DFT results

Calculations on a (110)-oriented MnCo3Al4 surface [P4/mmm] (10.0 Å thick) with DFT (PBEsol) yield a vacuum work function of 4.87 eV.